Calculated properties

Formula	System	Functional	N(E) within ~0.2 eV of E$_F$ [states/eV per atom]	Spin polarisation of the electronic states near the Fermi level [%]	Maximum local spin moment [μ_B]	Mean in-plane stress (σ$_{xx}$ + σ$_{yy}$)/2 (negative in compression) [N/m]
VOBr (vanadium(III) oxybromide)	two-dimensional structure, in-plane strain: +0.75%, biaxial	DFT (LDA)	0.827	93.57	1.845	1.242